First-principles data

At the r2SCAN level, Sr7Cu44As23 [Fm-3m] shows an ε″ (interband, 0.5 eV) of 49, an ε″ (interband, 0.75 eV) of 27, an ε″ (interband, 1 eV) of 37, an ε″ (interband, 1.25 eV) of 21, an ε″ (interband, 1.5 eV) of 11 and an ε″ (interband, 2 eV) of 13.
At the r2SCAN level, GaPt₂LaGe [P4/nmm] shows an ε″ (interband, 3 eV) of 8.3 and an ε″ (interband, 5 eV) of 8.6.
At the r2SCAN level, SnNi₂LaGe [P4/nmm] shows an ε″ (interband, 3 eV) of 9.6 and an ε″ (interband, 5 eV) of 9.2.
According to r2SCAN, AlFe₃Y₂ [P6₃/mmc] has an ε″ (interband, 3 eV) of 15 and an ε″ (interband, 5 eV) of 5.4.
According to r²SCAN+rVV10, BiAu₂Ba₂Sb [P-6m2] has an ε″ (interband, 0.5 eV) of 7.9, an ε″ (interband, 0.75 eV) of 10, an ε″ (interband, 1 eV) of 10, an ε″ (interband, 1.25 eV) of 8.3, an ε″ (interband, 1.5 eV) of 9.0 and an ε″ (interband, 2 eV) of 25.
According to r2SCAN, Pd6AlTe [P4/mmm] has an ε″ (interband, 0.5 eV) of 50, an ε″ (interband, 0.75 eV) of 43, an ε″ (interband, 1 eV) of 35, an ε″ (interband, 1.25 eV) of 35, an ε″ (interband, 1.5 eV) of 36 and an ε″ (interband, 2 eV) of 31.
According to r2SCAN, Ga₂Zn₃Ag₃ [C2/m] has an ε″ (interband, 0.5 eV) of 77, an ε″ (interband, 0.75 eV) of 73, an ε″ (interband, 1 eV) of 53, an ε″ (interband, 1.25 eV) of 38, an ε″ (interband, 1.5 eV) of 28 and an ε″ (interband, 2 eV) of 20.
At the r2SCAN level, Al₂Zn [I4/mmm] shows an ε″ (interband, 0.5 eV) of 65, an ε″ (interband, 0.75 eV) of 35, an ε″ (interband, 1 eV) of 29, an ε″ (interband, 1.25 eV) of 15, an ε″ (interband, 1.5 eV) of 11 and an ε″ (interband, 2 eV) of 41.
According to r2SCAN, InPd₂Sc₂ [P4/mbm] has an ε″ (interband, 0.5 eV) of 107, an ε″ (interband, 0.75 eV) of 56, an ε″ (interband, 1 eV) of 36, an ε″ (interband, 1.25 eV) of 29, an ε″ (interband, 1.5 eV) of 24 and an ε″ (interband, 2 eV) of 15.
According to r2SCAN, BiIn₂Pd₆ [P-62m] has an ε″ (interband, 3 eV) of 8.9 and an ε″ (interband, 5 eV) of 6.3.
At the r2SCAN level, Heusler SnHfRu₂ [Fm-3m] shows an ε″ (interband, 0.5 eV) of 9.5, an ε″ (interband, 0.75 eV) of 8.2, an ε″ (interband, 1 eV) of 7.7, an ε″ (interband, 1.25 eV) of 11, an ε″ (interband, 1.5 eV) of 19 and an ε″ (interband, 2 eV) of 24.
At the r2SCAN level, Al₅Au₂Y [Immm] shows an ε″ (interband, 3 eV) of 18 and an ε″ (interband, 5 eV) of 5.6.
At the r2SCAN level, Zr2Nb2Au [I4/mmm] shows an ε″ (interband, 3 eV) of 15 and an ε″ (interband, 5 eV) of 14.
According to r2SCAN, β1-NiZn [P4/mmm] has an ε″ (interband, 0.5 eV) of 12, an ε″ (interband, 0.75 eV) of 19, an ε″ (interband, 1 eV) of 23, an ε″ (interband, 1.25 eV) of 22, an ε″ (interband, 1.5 eV) of 19 and an ε″ (interband, 2 eV) of 13.
According to r²SCAN+U, PtFeO₄ [I4₁md] has an ε″ (interband, 0.5 eV) of 20, an ε″ (interband, 0.75 eV) of 16, an ε″ (interband, 1 eV) of 8.1, an ε″ (interband, 1.25 eV) of 6.0, an ε″ (interband, 1.5 eV) of 5.1 and an ε″ (interband, 2 eV) of 2.6.
According to r2SCAN, Ga₄Rh₄Ca₃ [I-43m] has an ε″ (interband, 0.5 eV) of 100, an ε″ (interband, 0.75 eV) of 50, an ε″ (interband, 1 eV) of 43, an ε″ (interband, 1.25 eV) of 28, an ε″ (interband, 1.5 eV) of 19 and an ε″ (interband, 2 eV) of 16.